Computed values

V_O with added F near the a-La2O3/a-SiO2 interface, at a depth of 1.8 Å in amorphous La2O3 from interface 1 | HISS (remark: one site in one model; a metastable level in HSE06; the glass itself may hold the carrier; includes a wider rearrangement of the stack; the same calculation in HSE06 missed its lab check) | ε(+1/0) − E_VBM, a-La2O3 4.86 eV
H interstitial near the amorphous La2O3/amorphous HfO2 interface, depth of 1.2 Å in amorphous La2O3 from interface 1, 1 O neighbor(s) in charge state +1, 3 La neighbor(s) in charge state -1 | TASK (remark: one site in one model; includes a wider rearrangement of the stack; not converged with the cell's size; the same calculation in HSE06 missed its lab check) | ε(+1/-1) − E_VBM, a-La2O3 2.26 eV